Computed values

Ag + Cs system (two neutral atoms in free space), pair potential normalized to the Coulomb repulsion of the bare nuclei, lowest electronic state obtained by scalar-relativistic r2SCAN (remark: not checked against measurements) => screening function (1.4 Å apart) 0.00189, screening function (1.5 Å apart) 0.00134, screening function (1.6 Å apart) 0.000946, screening function (1.8 Å apart) 0.000458, screening function (2 Å apart) 0.000200, screening function (2.2 Å apart) 5.9e-05
step in which adsorbed CH3NC(CH3)NC and adsorbed O react to give adsorbed CH2NC(CH3)NC and adsorbed OH on Rh(111) by harmonic transition-state theory on r2SCAN+rVV10//rev-vdW-DF2 (remark: the same calculation in rev-vdW-DF2 missed its lab check on barriers; the slab's lower magnetic state isn't used) => log10 of the forward rate constant in s⁻¹ (200 °C, per site at unit coverages) -0.1, log10 of the forward rate constant in s⁻¹ (300 °C, per site at unit coverages) 2.1, log10 of the forward rate constant in s⁻¹ (400 °C, per site at unit coverages) 3.6, log10 of the backward rate constant in s⁻¹ (300 °C, per site at unit coverages) 2.1
gaseous ZrF4(OMe2), name: (dimethyl ether)tetrafluorozirconium by binary-encounter-Bethe (BEB) theory on Hartree-Fock orbitals with an ωB97M-V threshold (remark: not checked against measurements; Hartree-Fock's electronic state may differ from DFT's) => total electron-impact ionization cross section at 12 eV 0.0224 Å², total electron-impact ionization cross section at 15 eV 0.231 Å², total electron-impact ionization cross section at 20 eV 1.83 Å², total electron-impact ionization cross section at 30 eV 6.09 Å², total electron-impact ionization cross section at 50 eV 10.6 Å², total electron-impact ionization cross section at 70 eV 12.5 Å²
one bromine atom incorporated on the silicon sublattice of ScSi at 5.4 Å below the scandium-terminated (010) face, axes c < a < b by r2SCAN+rVV10 on rescaled rev-vdW-DF2 geometries (remark: the same calculation in rev-vdW-DF2 missed its lab check on pure metals) => substitution energy (Br taken from gaseous HBr minus ½ H2, Si returned to solid Si) 1.47 eV
(Sc_Ga)₂ complex at the 180° domain wall lying in the (10-10) plane of wurtzite GaN, m-plane IDB*, defect in the 0 charge state at (0.333, 0.667, 0) + (-0.667, -0.333, 0), nonpolar parent setting, areal density 1/(99 Å²) by PBEsol on r2SCAN+rVV10 geometries (remark: not checked against measurements) => binding energy to the wall (positive if they attract) 0.115 eV, size of its energy difference between the two domains 0.001 eV
clean Al(111) surface after uptake of 21.8 F atoms/nm², simulation cell with a 0.83 nm² cross-section parallel to the surface by r2SCAN+rVV10 (remark: a rebuilt layer, which a real surface needn't reach; from a provisional projection) => mean ICOHP of the intact back bonds to Al before the modification (lifted surface Al bonded to 4 F of the added atoms) -2.22 eV, mean ICOHP of the intact back bonds to Al after the modification (lifted surface Al bonded to 4 F of the added atoms) -2.11 eV
tetragonal WSi2 (I4/mmm) by r2SCAN (remark: not checked against measurements) => product ρλ of resistivity and mean free path (constant mean free path, along a) 55.2 ×10⁻¹⁶ Ω m², product ρλ of resistivity and mean free path (constant mean free path, along c) 45.2 ×10⁻¹⁶ Ω m², product ρλ of resistivity and mean free path (constant mean free path, averaged over directions) 51.4 ×10⁻¹⁶ Ω m²
clean (110) facet of Mo, Mo(CO)6 adsorbed on a full inhibitor layer of 1,3-dimethylimidazol-2-ylidene (bound by IMe → C5H7N2* + ½ H2; 2.6 per nm²), less one molecule per cell,, cell footprint 1.54 nm² by optB88-vdW//r2SCAN+rVV10 (remark: not checked against measurements) => molecular adsorption energy (negative if bound) -0.73 eV
AlI adsorbed at the Al-terminated γ-TiAl(110) surface by detailed balance with unit sticking on RPBE//rev-vdW-DF2 (remark: the same calculation in rev-vdW-DF2 missed its lab check on binding energies) => log10 of the desorption rate constant in s⁻¹ (200 °C) -5.6, log10 of the desorption rate constant in s⁻¹ (300 °C) -1.8, log10 of the desorption rate constant in s⁻¹ (400 °C) 0.8
amorphous In-Ga-Zn oxide (In:Ga:Zn = 2:2:1), In atom (bonded to 6 O; to 5 O without the defect; 2.60 Å from the defect) at interstitial H (charge -1; as a hydroxyl; nearest metals Zn at 2.2 Å, In at 2.5 Å, In at 2.6 Å, Ga at 2.7 Å and Zn at 2.7 Å) by r2SCAN (remark: not checked against measurements; a learned potential made the glass; metals trap two of the electrons, and in HSE06 such forms are almost never as stable as charge +1; includes a lasting rearrangement of the glass; without the cell's charged background, about 0.2 eV higher per unit of positive charge; with the core hole its sign may differ) => initial-state In 1s binding-energy shift (relative to its element's mean in the defect-free film) 0.68 eV, initial-state In 1s binding-energy shift (relative to the same atom without the defect) 0.37 eV
polar orthorhombic (Pca21) HfO2 with Al on 3.12% of the cation sites and Nb on 3.12% of the cation sites, zero pressure, single Hf30AlNbO64 SQS realization, uniform (no nucleation or domain walls) switching via Pbcm with through-plane O displacement past the cations by r2SCAN+rVV10 => volume per cation site (at the transition state) 32.06 Å³, calculated band gap (at the transition state) 3.66 eV
gaseous PtS, name: platinum monosulfide by binary-encounter-Bethe (BEB) theory on Hartree-Fock orbitals with an ωB97M-V threshold (remark: not checked against measurements; Hartree-Fock's electronic state may differ from DFT's) => peak total electron-impact ionization cross section 9.95 Å², electron energy at the peak of the ionization cross section 68 eV
CCHCHC* on Ir(111) by rev-vdW-DF2 (remark: this method missed its lab check) => formation energy (against CH4(g) and H2(g)) 3.77 eV
a-InGaZnO (In:Ga:Zn = 10:1:1), In atom (neighbours O at 2.09, 2.10, 2.13, 2.26 and 2.27 Å; nearest metal In at 3.23 Å; 2.27 Å from the defect) at an O vacancy (charge +1; the missing O was bonded to 3 In; nearest metals In at 2.0 Å, In at 2.2 Å, In at 2.3 Å, In at 3.1 Å and In at 3.6 Å) by LAK on r2SCAN geometries (remark: a learned potential made the glass; it may ionize in a larger cell; this form is never the stable one in HSE06) => net s spin on the atom (in its PAW sphere) 0.009 electrons, net p spin on the atom (in its PAW sphere) 0.008 electrons, net d spin on the atom (in its PAW sphere) 0.004 electrons
a-InGaZnO (In:Ga:Zn = 3:1:2), O atom (bonded to 1 In, 1 Ga and 2 Zn; 2.79 Å from the defect) at an O vacancy (charge +2; the missing O was bonded to 1 In and 3 Zn; nearest metals Zn at 2.2 Å, In at 2.3 Å, Zn at 2.5 Å, Zn at 2.5 Å and Zn at 3.4 Å) by r2SCAN (remark: not checked against measurements; a learned potential made the glass; without the cell's charged background, about 0.2 eV higher per unit of positive charge; with the core hole its sign may differ) => initial-state O 1s binding-energy shift (relative to its element's mean in the defect-free film) 0.31 eV, initial-state O 1s binding-energy shift (relative to the same atom without the defect) 0.47 eV
dissociation of an isolated SnS2 molecule into SnS and S⁻ upon capture of a free electron by B2GP-PLYP-D3(BJ)//ωB97X-D3(BJ) (remark: not checked against measurements) => thermochemical threshold energy at 0 K 0.29 eV
gas-phase silyl group transfer between SiH2Cl2 and Si2Cl6 producing SiH2ClSiCl3 and SiCl4 by CCSD(T)//ωB97X-D3(BJ) (remark: not checked against measurements) => reaction enthalpy at 298 K 6.4 kJ/mol
H_i in amorphous Ga2O3, realization no. 7 of the 180-atom cell by HISS + transition-state theory with r2SCAN prefactors (remark: a learned potential made the glass; the activation energy is too high, to judge by measurements) => log10 of the defect's diffusivity in cm²/s (charge +1, at 100 °C) -20.2, log10 of the defect's diffusivity in cm²/s (charge +1, at 200 °C) -16.2, log10 of the defect's diffusivity in cm²/s (charge +1, at 300 °C) -13.6, log10 of the defect's diffusivity in cm²/s (charge +1, at 400 °C) -11.8
gas-phase reaction Mo(MeCp)(CO)2(NO) → Mo(MeCp)(CO)2 + NO by a collision-limit estimate on ωB97M(2)//PBE0-D3(BJ) (remark: not checked against measurements; a ground state's spin is unsure) => log10 of an upper bound on the high-pressure rate constant in s⁻¹ (200 °C) -20.6, log10 of an upper bound on the high-pressure rate constant in s⁻¹ (300 °C) -13.7, log10 of an upper bound on the high-pressure rate constant in s⁻¹ (400 °C) -8.8
α-cristobalite SiO2(101) with 4.9 single silanols per nm², band of the O-H stretch of weakly hydrogen-bonded OH bonded to Si (the higher in wavenumber of 2 such; one mode per cell) at the reacting site before the step O-HfCl3* + NH3 → O-HfCl2(NH2)* + HCl (earlier: HfCl4 binds at O-H and loses Cl as HCl), 1.6 nm² cell by rev-vdW-DF2 => mean length of the stretching bonds 0.974 Å
α-AlF3(01-12) (CN = 5 site), top Al atom (originally bonded to 5 F) carrying 3 I (the surface has 3 F fewer), simulation cell with a 1.92 nm² cross-section parallel to the surface by r2SCAN+rVV10 (remark: a state may be metastable) => Bader charge of the Al atom 2.38 e, total Bader charge of the ligands -2.10 e, outward displacement of the Al atom 2.32 Å, length of the Al atom's shortest bond to the surface 1.79 Å, number of the Al atom's remaining bonds to the surface 2
amorphous In-Zn oxide (In:Zn = 1:1), O atom (bonded to 1 In and 3 Zn at 1.95 to 2.08 Å), defect-free, quenched sample 2 by r2SCAN with semicore states (remark: such values missed their lab check; a learned potential made the glass) => quadrupole coupling C_Q of ¹⁷O -3.19 MHz
amorphous Al2O3 with 7.2 F atoms/nm², C atom (bonded to H and 2 C; one of 3 alike) of intact adsorbed pyridine, θ = 0.90 nm⁻² by HSE06 ΔSCF on r2SCAN+rVV10 geometries (remark: its lab check passed, but had no case like this; one small patch, and a learned potential made the glass; the surface is metastable, as it has a lower form) => core-level C 1s binding energy (from the vacuum level of the adsorbate-free surface, calibrated to one measured line) 292.11 eV
Ge (No. 194), Te substituting for Ge at the I3-type (T2) stacking fault on the (0001) plane, in the q = 0 charge state by HSE06 on r2SCAN geometries (VASP) (remark: not checked against measurements; the cell has little or no gap; the charge may not stay on the guest; a lower structure may be missing) => segregation energy (on the site nearest the fault plane, negative if bound) 0.125 eV, segregation energy (on the lowest site near the fault, negative if bound) -0.099 eV